DFT results

Crystal, Space group, Case, Theory, Remark, Result
LiHf2Cl6, P-31m, -, AM05, -, V/N 21.7 Å³/atom
Ni2Al, I4/mmm, -, SevenNet-l3i5 (machine-learned potential), -, bulk modulus B 200 GPa
Li4NCl, R-3m, +3% (10-10) biaxial strain, PET-OMat-S+D3(BJ) (machine-learned potential), -, elastic strain energy 6.362 meV per atom; ⟨σ_∥⟩ (tension positive) 2.767 GPa
Hf3GaN2, Immm, -, PET-OMAD-S (machine-learned potential), -, formation energy per atom -1.13 eV/atom
NiPt2Cu3, Pmmm, -, OFR2, -, formation energy per atom -0.09 eV/atom
Ca6Sc2O, Fm-3m, -, HISS, -, lowest Γ-point phonon frequency excluding acoustic modes (imaginary reported as negative) 86.13 cm-1
CuCa2GaTe4, I-42m, -, PBEsol, -, V/N 34.0 Å³/atom
KTlCdZrS4, I222, -, HSE06, -, V/N 26.3 Å³/atom
Co8Ru, I4/mmm, -, r²SCAN+rVV10, -, V/N 11.2 Å³/atom
BaHSeI, P63mc, -, r²SCAN, -, formation energy per atom -1.44 eV/atom
Al6Pd5Ni, Immm, -, r²SCAN, -, average DOS within approximately ±0.4 eV of the Fermi level 0.322 states/eV per atom
Fe2InSi, P4/mmm, -, r²SCAN, doubtful: it relaxed to a cell whose proportions differ from the given one's by over 8%; without LO-TO splitting, maximum zone-center phonon frequency (no LO-TO splitting) 303 cm-1
silicon monophosphide, R3m, -, LDA, -, stiffness matrix element C44 16.24 GPa; ν (Hill average) 0.208
CoAl6Ge2, P-6, uniaxial strain ∥ [11-20]: -1.5%, PBEsol, -, V/N 16.1 Å³/atom
Pb2HfNbO6, I4mm, -, SevenNet-0 (machine-learned potential), without LO-TO splitting, maximum zone-center phonon frequency (no LO-TO splitting) 700 cm-1
Pd5Pt, P-62m, -, PBEsol, -, lowest Γ-point phonon frequency excluding acoustic modes (imaginary reported as negative) 67.44 cm-1